Computed values

[HSE06 on r2SCAN geometries] amorphous Ga-Zn oxide (Ga:Zn = 1:2), Zn atom (bonded to 4 O; 2.72 Å from the defect) at interstitial H (charge -1; as a hydroxyl; nearest metals Zn at 2.4 Å, Zn at 2.5 Å, Ga at 2.6 Å, Zn at 2.7 Å and Ga at 3.2 Å) (remark: such values missed their lab check; a learned potential made the glass; the structure isn't a minimum in HSE06; metals trap two of the electrons, and in HSE06 such forms are almost never as stable as charge +1; includes a lasting rearrangement of the glass): ⁶⁷Zn quadrupolar coupling constant C_Q = 24.8 MHz